Computed values

According to PBEsol, Ag<sub>2</sub>HgSi in F-43m, #216 has a density of 10.34 g/cm³, a mean distance to the nearest neighbour of 2.851 Å, a lattice constant a of 6.585 Å and a mean distance from the Si site to its 8 nearest neighbours of 2.851 Å.
According to PBE, Pb<sub>2</sub>TiSnO<sub>6</sub> in Fm-3m, #225 has a density of 8.478 g/cm³, a mean distance to the nearest neighbour of 2.162 Å, a lattice constant a of 8.095 Å and a mean distance from the Pb site to its 12 nearest neighbours of 2.862 Å.
According to PBEsol, Ti<sub>3</sub>Pd in Pm-3m, #221 has a density of 6.572 g/cm³, a mean distance to the nearest neighbour of 2.816 Å, a lattice constant a of 3.983 Å and a mean distance from the Pd site to its 12 nearest neighbours of 2.816 Å.
According to rev-vdW-DF2, WTaSeTe<sub>3</sub> in P3m1, #156 has a density of 9.150 g/cm³, a mean distance to the nearest neighbour of 2.705 Å, a lattice constant a of 3.546 Å, a lattice constant c of 13.77 Å and a mean distance from the Ta site to its 6 nearest neighbours of 2.704 Å.
At the PBEsol level, Mg<sub>2</sub>HfSnO<sub>6</sub> in I4/m, #87 shows a density of 6.137 g/cm³, a mean distance to the nearest neighbour of 2.078 Å, a lattice constant a of 5.519 Å, a lattice constant c of 7.850 Å and a mean distance from the Mg site to its 12 nearest neighbours of 2.794 Å.
As measured, MgGeN2 (Pna21) has a density of 4.41 g/cm³ (X-ray density, X-ray powder diffraction). According to PBE, magnesium germanium nitride in R-3m, #166 has a density of 3.640 g/cm³, a mean distance to the nearest neighbour of 1.839 Å, a lattice constant a of 3.450 Å, a lattice constant c of 16.59 Å and a mean distance from the Ge site to its 2 nearest neighbours of 1.699 Å.
According to PBEsol, CdCoAsCl in R3m, #160 (P = 1 GPa) has a density of 6.007 g/cm³, a mean distance to the nearest neighbour of 2.308 Å and a mean distance from the Co site to its 3 nearest neighbours of 2.204 Å.
According to PBEsol, CdMnSSe in R3m, #160 (remark: not the ground state) has a density of 5.957 g/cm³, a mean distance to the nearest neighbour of 2.636 Å, a lattice constant a of 3.791 Å, a lattice constant c of 18.71 Å and a mean distance from the Cd site to its 6 nearest neighbours of 2.755 Å.